We ran r2SCAN+rVV10 on a free-standing (100) film of 8 cation layers cut from tetragonal (P42/nmc) HfO2 (indexed on a 3.6 × 3.6 × 5.2 Å cell, with 3 × (O replaced by 2 F) on each face per 37 Å² cell) (remark: not checked against measurements; it may have no barrier to the lower form; only metastable) and found that its layer-averaged cation Bader charge (cation layer 1, numbered from the side with the higher vacuum level) is 2.74 e, its layer-averaged cation Bader charge (cation layer 2, numbered from the side with the higher vacuum level) is 2.69 e, its layer-averaged cation Bader charge (cation layer 3, numbered from the side with the higher vacuum level) is 2.67 e, its layer-averaged cation Bader charge (cation layer 4, numbered from the side with the higher vacuum level) is 2.67 e, its layer-averaged cation Bader charge (cation layer 5, numbered from the side with the higher vacuum level) is 2.68 e and its layer-averaged cation Bader charge (cation layer 6, numbered from the side with the higher vacuum level) is 2.68 e. When an unsupported 8-cation-layer (101) slab cleaved from ferroelectric o-Hf0.5Zr0.5O2 (Pca21) (polar axis c, Hf and Zr in alternate planes, with 1 × (O replaced by NH) on each face per 37 Å² cell) is calculated with r2SCAN+rVV10 (remark: not checked against measurements), the mean QTAIM charge of the cations in cation plane 1 from the surface at the positive end of the polarization is 2.54 e, the mean QTAIM charge of the cations in cation plane 2 from the surface at the positive end of the polarization is 2.63 e, the mean QTAIM charge of the cations in cation plane 3 from the surface at the positive end of the polarization is 2.67 e, the mean QTAIM charge of the cations in cation plane 4 from the surface at the positive end of the polarization is 2.67 e, the mean QTAIM charge of the cations in cation plane 5 from the surface at the positive end of the polarization is 2.67 e and the mean QTAIM charge of the cations in cation plane 6 from the surface at the positive end of the polarization is 2.65 e. We ran r2SCAN+rVV10 on an unsupported 5-cation-layer ZrO2 (101) slab cleaved from the centrosymmetric orthorhombic Pbcn phase (indexed on a 5.0 × 5.6 × 5.2 Å cell, bare) (remark: not checked against measurements; the Pbcn crystal isn't quite a minimum; the film left that phase as it relaxed, and what it became depends on the search) and found that its layer-averaged cation Bader charge (cation layer 1, numbered from the side with the higher vacuum level) is 2.63 e, its layer-averaged cation Bader charge (cation layer 2, numbered from the side with the higher vacuum level) is 2.64 e, its layer-averaged cation Bader charge (cation layer 3, numbered from the side with the higher vacuum level) is 2.65 e, its layer-averaged cation Bader charge (cation layer 4, numbered from the side with the higher vacuum level) is 2.65 e and its layer-averaged cation Bader charge (cation layer 5, numbered from the side with the higher vacuum level) is 2.58 e.